Simulation summary

compound	space group	case	theory	remark	electron effective mass m* [m_0]
C3H7NO2Se	P212121	on the lattice of C3H7NO2S	HSE12s	-	1.73
Fr2PdF6	Fm-3m	-	PBEsol	-	3.51
C10H10I4N2Zn	P2_1/c	-	r2SCAN+D3(BJ)	doubtful	5.01
BN (boron nitride)	P-6m2	+3% uniaxial strain along [1-100]	GFN1-xTB (tight binding)	doubtful	1.31